With DFT-PBEsol, we obtain for NiIr₂La₂ in Immm, #71 ((001) biaxial strain, ε = +4.5%) an average DOS within approximately ±0.2 eV of the Fermi level of 0.522 states/eV per atom, a strain energy per atom of 54.24 meV/atom and an average of the two in-plane principal stresses (tension taken as positive) of 8.880 GPa.
With WC, we obtain for GaKSi in P6₃/mmc, #194 a volume of 26.8 Å³ per atom.